a-SiO2/largely crystalline HfO2 with a mixed AlO_x–PoO_x layer (50% Al, 50% Po) by r2SCAN (remark: a learned potential made the glass) => added thickness 2.577 Å, excess energy per cation over the crystalline oxide 0.135 eV
TiSi2 on Si(001), with segregated Al by r2SCAN with HSE06 band edges (remark: this method failed its lab check) => ΦBn 0.52 eV, ΦBp 0.60 eV